Calculated properties

Calculations on monoclinic Cd3ZnSSeTe2 (Cm, no. 8) with r²SCAN+D3(BJ) (remark: doubtful: it includes the strain energy of another functional's geometry) yield a formation enthalpy of -0.63 eV/atom.
Calculations on rhombohedral Zn4BeS3Te2 (R3m, no. 160) with DFT (PBEsol) yield a formation enthalpy of -0.56 eV/atom.
With r2SCAN meta-GGA, we obtain for CrVO4-type AlPO4 a formation enthalpy of -2.81 eV/atom. When AlPO4 (phase not stated) is measured, the formation enthalpy is -1733.8 kJ/mol (single crystal, 298 K).
Calculations on cubic Pd7Ti (Fm-3m, no. 225) with DFT (PBEsol) yield a formation enthalpy of -0.33 eV/atom.